Task: estimate the PBE result for K4BrCl3 in Pm-3m.
Answer: effective mass of electrons 0.45 m0

Q: What does MS2 give for rhombohedral NaTlO2 (sodium thallium oxide) in R-3m (pressure: 4.5 GPa)?
A: The effective mass of electrons is 0.24 m0.